Calculated properties

With r2SCAN molecular dynamics, we obtain for the recoil ejection of SiHF from the surface of H-terminated Si(100)-(2×1) (one H per dimer atom) after addition of 0.8 HF per nm² (kick along the outward normal to the group SiHF as a whole, which has 2 Si-Si bonds to the surface and whose Si lies 1.34 Å below the highest atom, 1.18 nm² cell at 0 K) (remark: not checked against measurements) an estimated final outward KE of escaped SiHF following a recoil of 6.135 eV of 0.09 eV and an estimated final outward KE of escaped SiHF following a recoil of 6.551 eV of 0.78 eV.